First-principles data

* amorphous In-Ga oxide (In:Ga = 2:1), In atom (bonded to 6 O at 2.05 to 2.44 Å), defect-free, quenched sample 2: r2SCAN meta-GGA (remark: such values missed their lab check, which had only other elements; a learned potential made the glass) ¹¹⁵In quadrupolar coupling constant C_Q -216 MHz, η (EFG) 0.84
* oxidative addition Ni(CO)₃(g) + CH₄(g) → NiH(CH₃)(CO)₃(g): PBE0-D3(BJ)//ωB97X-D3(BJ) (remark: the same calculation in ωB97M-V missed its lab check on activation energies; a far lower saddle may exist) 298 K activation enthalpy for the singlet channel measured from the separated-reactant asymptote 212.1 kJ/mol